First-principles data

zinc-blende gallium monophosphide, H-vacancy pair (H_i–V_P), charge +1, spin 1/2, about Cs symmetry, nucleus: H with 1 Ga at 1.60 Å, part of the defect, 2.79 Å from the atom with the most spin by DD-PBE0 on HSE06 geometries (remark: this charge is never the stable one) => A_iso(¹H) 41.4 MHz, ¹H anisotropic hyperfine constant b (A∥ = a + 2b) 5.47 MHz, atomic spin population (Voronoi partitioning) 0.110 electrons
W(110)-(2×1) with 0.5 ML of O in threefold hollow sites, C atom (in C2H5; bonded to 3 H and C) of the adsorbed product of the step ZnEt2 → ZnEt* + Et*, 0.88 nm⁻² coverage by PBEsol ΔSCF on r2SCAN+rVV10 geometries (remark: its lab check passed, but had no case like this; the product may have lower forms) => C 1s binding energy (referenced to the Fermi level, calibrated to one measured line) 284.16 eV
zinc-blende boron nitride, vacancy-Si pair (VB–SiB), charge 0, spin 1, about Cs symmetry, nucleus: N with 3 B at 1.52 to 1.53 Å, with the most spin by HSE06 => nitrogen-14 hyperfine interaction tensor eigenvalue closest to zero 7.98 MHz, ¹⁴N principal hyperfine coupling constant (middle by magnitude) 8.36 MHz, A(¹⁴N) principal value (largest in magnitude) 62.5 MHz, core polarisation term of the ¹⁴N isotropic HFCC -18.0 MHz
regular Si-O bond near the interface of SiO2 on relaxed Si0.25Ge0.75(001), 2.1 Å into the amorphous SiO2 from interface 1, total charge 0, reaction: among the atoms of Si-O + H2, a step that breaks Si-O and H-H and forms Si-H and O-H by r²SCAN (remark: one path at one site in one model; a more direct path may be much lower; not checked against measurements) => transition-state energy, E_TS, with the bare neutral site and H2 in the gas phase as the energy zero 3.07 eV